Computed values

Q: What does PBEsol give for Fe4CoPdNi2 in Amm2, orthorhombic (+4.5% biaxial (001) strain at constant perpendicular cell length)?
A: The electronic DOS in a window of about ±0.2 eV centered on the Fermi energy is 1.018 states/eV per atom, the spin polarisation in the vicinity of the Fermi level is -69.48 %, the maximum local spin moment is 2.805 μB, the elastic strain energy is 58.53 meV per atom and the ⟨σ∥⟩ (tension positive) is 15.76 GPa.

Q: What does PBEsol give for CaMg2Sb2 in P-3m1, trigonal (+2.4% (10-10) biaxial strain)?
A: The lowest zone-center optical phonon frequency (negative if imaginary) is 74.44 cm⁻¹, the direction-averaged optical dielectric constant is 10.69 and the n∞ (orientational average) is 3.270.

Task: estimate the PBE0@PBE result for RbAgO in I4/mmm.
Answer: calculated band gap Eg 3.7 eV

Q: What does LDA give for Cd6Se5Te in R3, rhombohedral (+2% uniaxial strain parallel to [0001])?
A: The elastic strain energy is 2.069 meV per atom and the tension-positive uniaxial stress is 1.281 GPa.

Q: What does PBEsol give for ordered Ge0.5Si0.5O2 in P21, monoclinic?
A: The shortest bond length from Ge to its first coordination sphere is 1.743 angstrom and the distance from germanium to the furthest atom in its first coordination sphere is 1.756 angstrom.

Q: What does optB86b-vdW give for InB2P3 in P-6m2, hexagonal?
A: The electronic DOS in a window of about ±0.4 eV centered on the Fermi energy is 0.296 states/eV per atom.

Task: estimate the PET-OMAD-S (machine-learned potential) result for Cd3NSb in Pmmm.
Answer: bulk modulus K 62 GPa

Q: What does LDA give for Ti2NbN3 in C2/m, monoclinic?
A: The atomic volume is 10 Å3/atom.

Task: estimate the PBE result for a 2D sheet of PtSe2 (under an in-plane biaxial strain of -2%).
Answer: lowest zone-center optical phonon frequency (negative if imaginary) 172.2 cm⁻¹

Task: estimate the r2SCAN+rVV10 result for MnSeO4 in Cmcm, orthorhombic.
Answer: total magnetic moment per atom 0.8 μ_B/atom

Task: estimate the vdW-DF result for MoReTe4 in P-6m2 (remark: doubtful: it includes the strain energy of another functional's geometry).
Answer: formation energy per atom 0.1 eV per atom

Q: What does LDA give for InBN2 in R32, rhombohedral?
A: The atomic volume is 12 Å3/atom.